Computed values

| Formula | Space group | System | Functional | Remark | Electron band mass [m0] |
|---|---|---|---|---|---|
| CdSiF6 | R-3 | - | DFT (PBEsol) | - | 0.59 |
| Na2HgSiSe4 | I-42m | - | DFT (PBEsol) | - | 0.22 |
| In5GaP6 | C222 | - | DFT (PBEsol) | - | 0.06 |
| LiBeP | P4/nmm | -0.75% uniaxial strain along [001] | DFT (PBEsol) | - | 0.32 |
| SnGe5S2Te4 | Cm | - | DFT-LDA | doubtful | 0.24 |
| K2GeMoN4 | I-4 | - | DFT-LDA | - | 1.22 |
| WHfTiO6 | P1 | - | HSE06 hybrid DFT | - | 1.16 |
| CsMg4Sb3 | P4/mmm | - | DFT-LDA | doubtful | 0.31 |
| Na2HgSiSSe3 | Cm | - | WC | - | 0.17 |
| Rb5Li3O4 | P-43m | - | MGGAC | - | 0.47 |
| LiTiNO | Pmmn | - | DFT-LDA | - | 0.83 |
| Cd2P2O7 | C2/m | - | HSE06 hybrid DFT | - | 0.43 |
| In3GaAlAs2Sb3 | Cm | - | r2SCAN meta-GGA | doubtful: the gap is so narrow that the bands may be inverted | 0.03 |
| SrCa2Te3 | P-3m1 | - | PBEsol+SOC | - | 0.35 |
| K2Na2Mg3ZnP4 | Fmm2 | - | AM05 | - | 0.19 |
| In4Bi3SbS4 | P1 | - | r2SCAN+rVV10 | - | 0.15 |